amorphous SiO2 with a surface fluorine density of 4.1 nm⁻², surface Si atom (bonded to F and 2 O, and to C of the adsorbate; 1.5 Å below the adsorbate-free surface's top heavy atom) beside reacted AlMe3 (split into C2H6Al (on F and O) and CH3 (on Si)), coverage 0.69 per nm² by PBEsol ΔSCF on r²SCAN+rVV10 geometries (remark: its lab check passed, but had no case like this; one small patch, and a learned potential made the glass; the surface is metastable, as it has a lower form; other products may be lower) → Si 2p3/2 core-level binding energy (CLBE, from the surface's pre-adsorption vacuum level, aligned to one measured peak) 108.65 eV, Si 2p3/2 core-level shift with respect to the substrate line -0.60 eV
Si2H6 adsorbed on bare rutile SnO2(110), coverage 0.78 per nm², intact by RPBE-D3//r²SCAN+rVV10 (remark: not checked against measurements; depends on the slab's thickness; at best metastable, as a reacted form is lower in r2SCAN+rVV10) → Ead (negative values indicate attraction to the surface) -0.65 eV
adsorbate-free Ru(0001), surface Ru atom (bonded to H and 9 Ru; level with the adsorbate-free surface's top heavy atom; one of 4 alike) beside reacted Mo(C6H6)2 (split into C12H10Mo (on Ru) and 2 × H (on Ru)), coverage 0.99 per nm² by r²SCAN ΔSCF on r²SCAN+rVV10 geometries (remark: its lab check passed, but had no case like this; other products may be lower) → EB(Ru 3d5/2) (EF = 0, calibrated to one experimental line) 279.65 eV, Ru 3d5/2 core-level shift with respect to the substrate line -0.34 eV, Ru 3d5/2 XPS shift due to initial-state effects, measured from the substrate's own peak -0.28 eV, relaxation contribution to the Ru 3d5/2 chemical shift with respect to the substrate peak -0.06 eV
an isolated pair of neutral W atoms, lowest electronic state found, spin-unrestricted by scalar-relativistic r²SCAN (remark: spin-contaminated, so the true ground state's may differ) → number of unpaired electrons (nα − nβ) at r = 1.4 Å 0.00, number of unpaired electrons (nα − nβ) at r = 1.5 Å 0.00, number of unpaired electrons (nα − nβ) at r = 2 Å 0.00
V4O7 in P-1 by r²SCAN+rVV10//rev-vdW-DF2 (remark: open d shells are described poorly without a U; only collinear orders in a small cell were searched) → total magnetic moment per formula unit 6 μB, maximum local moment m_max 1.59 μB
gas-phase ion-pair dissociation e⁻ + WOCl2 → WOCl⁺ + Cl⁻ + e⁻ by ωB97M-V//ωB97X-D3(BJ) (remark: not checked against measurements; a ground state's spin is unsure) → thermodynamic threshold (T = 0 K) 9.63 eV
bare tetragonal W2N(001), of the β-Mo2N type, MoO2Cl2 adsorbed, 1.46 nm² cell by r²SCAN+rVV10 (remark: the slab has a lower form) → adsorption-induced dipole moment per cell, positive if its positive end points away from the surface -0.25 e Å, ΔWF upon adsorption 0.30 eV, zero-point energy correction to the adsorption energy 0.04 eV, adsorption entropy ΔS_ads at 250 °C and 1 bar, harmonic approximation -220 J/(mol K)
the aqueous cleavage of the Si-O bond of Si(OSiH3)2F-OSiH3 (a cluster model of SiO2) by water (helped by NH4⁺), 3 further explicit waters, etchant at 1 mol/L, associative path by ωB97M-V/SMD//B3LYP-D4 (remark: this method missed its lab check) → Gibbs free energy barrier at 25 °C (largest rise from the reactants or any preceding minimum) 66.3 kJ mol⁻¹, log10 of the per-bond transition state theory rate in s⁻¹ at 25 °C in 1 M etchant 1.2, common logarithm of the per-bond second-order rate constant k2 in L mol⁻¹ s⁻¹ (Eyring theory, 25 °C, infinite dilution) 1.2
Si(100)-(2×1), with one H on each dimer atom, etch step F2(g) → F (on a further Si and a further Si) + F (on a further Si), with the surface's Si-Si parted (the first reaction of F2 near the Si-Ge back bond of (*Ge)2(*SiH)SiH; Ge in place of two of the site's Si neighbours), 1.18 nm² cell by r²SCAN+rVV10 (remark: not checked against measurements) → reaction energy ΔEr from the isolated reactants to the product -5.61 eV
WO3 in P21/c, As at the W position (AsW) by DFT-r2SCAN (remark: this charge state isn't settled) → local magnetic moment on the As atom in charge state +2, within its PAW sphere -0.01 μB
elementary step CH3I* + * → CH3* + I* on Co(0001) by r²SCAN+rVV10//rev-vdW-DF2 (remark: not checked against measurements) → reaction energy at infinite separation of the adsorbed species -1.86 eV
Cu_1 on Ti(0001) by DFT-PBEsol (remark: the same calculation in r2SCAN+rVV10 missed its lab check on metal adatoms; the program warned about an electronic state) → energy change on adsorbing an isolated atom on the surface (negative if bound) -3.883 eV
aqueous acid–base equilibrium [Ga(C6H5O7)(H2O)3] ⇌ H⁺ + [Ga(C6H5O7)(OH)(H2O)2]⁻, ligand, in any protonation state: citrate by PBE0-D3(BJ)/SMD//B3LYP-D4 with 12 explicit outer waters (remark: the same calculation in ωB97M-V/SMD missed its lab check; the method's mean absolute error on like measurements is 2.2 log units) → pKa (25 °C) 2.4
(0001) face of wurtzite-structure ZnO after hydroxylation, carrying 5.6 OH bridges per nm², Ga atom (in C2H6GaO; bonded to O and C, and to 2 O of the surface) of the adsorbed product of the step O-GaEt2* + H2O → O-GaEt(OH)* + C2H6 (earlier: GaEt3 binds at O-H and loses Et as C2H6), coverage 0.92 per nm² by r²SCAN on r²SCAN+rVV10 geometries (remark: the slab has an unscreened polarization field; the product may have lower forms) → ground-state QTAIM charge of Ga 1.67 e, q_Bader(Ga) with the core hole (hole charge included) 2.00 e, Bader electrons gained by the adsorbate upon core-hole creation (overestimates the charge transfer) 0.34
Al vacancy on Al-terminated L12 Al3Sc(110), ideal cut, lowest-energy termination by DFT-PBEsol (remark: the same calculation in r2SCAN missed its lab check on pure metals' adatoms) → activation energy for migration along [001] 0.87 eV, Arrhenius activation energy for diffusion (formation + migration) in direction [001], stoichiometric material at 300 °C 1.29 eV, hopping barrier across [001] 1.06 eV, activation energy for diffusion perpendicular to [001] (formation + migration), stoichiometric crystal at 300 °C 1.48 eV
single F atom on freestanding graphene with one C monovacancy by rev-vdW-DF2 on r²SCAN+rVV10 geometries (remark: r2SCAN+rVV10 missed the one such barrier measured; partly strain, at r2SCAN+rVV10's lattice constant) → energy at the permeation saddle point (free-atom limit taken as zero) -1.87 eV, energy relative to ½ F2 (at the transition state for passing through) -0.69 eV
corundum-type Ga2O3, Na at the Ga position (NaGa), charge -2, no free-carrier scattering, 1e20 defects/cm³, averaged over directions by PBEsol (partly with r²SCAN force constants) + T-matrix and Boltzmann transport (remark: the same calculation in r2SCAN missed its lab check on dopants that give free carriers; the defect's scattering is probably a little low) → lattice thermal conductivity at room temperature with a boundary scattering length of 20 nm 5.35 W/m·K, lattice thermal conductivity at room temperature with a boundary scattering length of 100 nm 8.17 W/m·K, lattice thermal conductivity at room temperature with a boundary scattering length of 1000 nm 12.0 W/m·K
the aqueous half-reaction [RuO4(OH)]⁻ + H⁺ + e⁻ ⇌ [RuO4]⁻ + H2O by ωB97M-V/C-PCM//B3LYP-D4 with no outer waters (remark: the same calculation in ωB97M-V/SMD missed its lab check) → E°_red (vs. SHE) 2.80 V
gas-phase reaction ZrCl3(hmds) → ZrCl3 + hmds, hmds: bis(trimethylsilyl)amido by a collision-limit estimate on ωB97M-V//PBE0-D3(BJ) (remark: not checked against measurements) → log10 k∞ (s⁻¹), upper bound, 200 °C -28.9, log10 k∞ (s⁻¹), upper bound, 300 °C -20.2, log10 k∞ (s⁻¹), upper bound, 400 °C -14.2
alpha-Al2O3 in R-3c, H at the O position (HO), charge -1, H relaxed off the site, like an interstitial beside a vacancy, no free-carrier scattering, 1e20 defects/cm³ by PBEsol (partly with r²SCAN force constants) + T-matrix and Boltzmann transport (remark: the same calculation in r2SCAN missed its lab check on dopants that give free carriers; the defect's scattering is probably a little low) → lattice thermal conductivity perpendicular to the c axis at room temperature 27.9 W/m·K, lattice thermal conductivity along the c axis at room temperature 28.0 W/m·K
Ba-doped monoclinic Hf0.5Zr0.5O2 (P21/c) with Ba on 3.12% of cation sites and charge-compensating vacancies on 1.56% of O sites, clamped to the polar phase's (001) plane at +1% biaxial strain, in its own lowest orientation, one quasi-random Zr16Hf15BaO63 cell by DFT (LDA) (remark: not checked against measurements) → average low-frequency dielectric constant at constant strain 19.4, static κ normal to the film at fixed strain, long axis out-of-plane, 2-fold axis in-plane 16.1, average high-frequency dielectric constant ε∞ 5.15, lowest principal low-frequency permittivity at constant strain, electronic plus ionic 15.8, intermediate principal low-frequency dielectric constant at constant strain, ionic plus electronic 21.0, highest principal static k value at fixed strain 21.3
amorphous HfO2 with 6.7 OH per nm², reaction O-H* + GeH4 → O-GeH3* + H2, 1.19 nm² cell by rev-vdW-DF2//r²SCAN+rVV10 (remark: r2SCAN+rVV10 missed its lab check on barriers; one patch of a glass that a learned potential made) → activation energy Ea referenced to the adsorbed state 1.51 eV, ΔETS (vs. separated reactants) 1.19 eV
the aqueous oxidation of the Si-Si bond of Si(OSiH3)(SiH3)2-SiH3 (a cluster model of silicon under its native oxide) by HO2⁻, 3 further explicit waters, etchant at 1 mol/L, an alternative to the lowest path found, multistep oxidation by ωB97M-V/C-PCM//B3LYP-D4 (remark: this method missed its lab check) → Gibbs free energy barrier at 25 °C (largest rise from the reactants or any preceding minimum) 27.8 kJ mol⁻¹
LuZn2 in Imma, r2SCAN structure, axes a < b < c by DFT-r2SCAN → a-axis ρ₀λ figure of merit in the constant-mean-free-path approximation 11.7 ×10⁻¹⁶ Ω m², ρλ along the b axis at constant λ 13.5 ×10⁻¹⁶ Ω m², ρ₀λ product along c (constant mean free path approximation) 17.4 ×10⁻¹⁶ Ω m², resistivity times electron mean free path (same λ for all states, from the directional mean of the conductivity) 13.8 ×10⁻¹⁶ Ω m²
bond scission in a free Mo(C6H6)(CO) molecule to form Mo(C6H6) and CO by ωB97M-V//ωB97X-D3(BJ) (remark: not checked against measurements; far from the other functionals) → BDE(0 K) 1.80 eV
4H-SiC(0001), with one H on each top Si atom, reaction Si-H* + Hf(NMe2)4 → Si-NMe2* + HfH(NMe2)3 (Hf(NMe2)4 = tetrakis(dimethylamido)hafnium), 0.98 nm² cell, gas at 10 Pa by transition-state theory on rev-vdW-DF2//r²SCAN+rVV10 (remark: this method missed its lab check on sticking probabilities; on the hexagonally stacked one of this polytype's two terraces; with estimated vibrations) → log10 of the surface reaction rate constant relative to the adsorbed state, k in s⁻¹, T = 250 °C -9.8
SiH3SiH2SiH2* dissociation to SiH2SiH2* and SiH3* on the silicon-terminated hexagonal MoSi2(10-11) surface by harmonic transition-state theory on r²SCAN+rVV10//rev-vdW-DF2 (remark: the same calculation in rev-vdW-DF2 missed its lab check on barriers; only an estimate, as no saddle converged; further bonds break past the saddle) → log10 of the reverse rate constant in s⁻¹ at 300 °C, per site at unit coverages -3.8
gaseous BH2(OtBu), name: (tert-butoxy)borane by ωB97M-V without VV10//ωB97X-D3(BJ) → dipole moment 1.96 D
reorganized amorphous Si3N4 surface with NH2 and NH terminations after displacement of 3.4 NH2 nm⁻² by F, 1.16 nm² cell by r²SCAN+rVV10 (remark: one patch of a glass that a learned potential made) → no. of broken back bonds (whole cell) 0.0
Ga2S3 monolayer (α-In2Se3 prototype), in a form with sixfold metals and the middle anion moved along a lattice vector, on the polar form's lattice by r²SCAN+rVV10 (remark: not checked against measurements) → total energy referenced to the polar state 92.14 meV per 5-atom cell
gas-phase reaction La(OEt)3 → LaH(OEt)2 + MeCHO by PBE0-D3(BJ) (remark: not checked against measurements) → 298 K reaction enthalpy 247.8 kJ mol⁻¹, reaction entropy at a temperature of 298 K and a pressure of 1 bar 164 J/(mol K)
FeAl in Pm-3m, (1 1 0) surface plane, 16.1 Å slab, relaxed in the 1×1 cell, cut between atomic planes 2.01 Å apart, with Fe and Al outermost on both sides, for the Al atom 2.40 Å below the outermost atom by DFT-r2SCAN (remark: a lower, probably false magnetic state was set aside) → outward displacement from the ideal bulk position -0.05 Å, displacement parallel to the surface from the ideal bulk site 0.00 Å, Bader charge 1.86 e, nearest Al–Fe separation 2.417 Å